Simulation summary

[Zr(C3H4O3)(H2O)6]²⁺ dissolved in water, square antiprismatic, singlet, ligand bound by 1 alcohol O and 1 carboxyl O; ligand, in any protonation state: L-lactate by B3LYP-D4/C-PCM with 12 explicit outer waters -> mean bond length from Zr to the ligand's alcohol O 2.031 Å, mean bond length from Zr to the ligand's carboxyl O 2.176 Å, mean bond length from Zr to water 2.280 Å, number of hydrogen bonds donated to the outer waters 11, number of hydrogen bonds accepted from the outer waters 3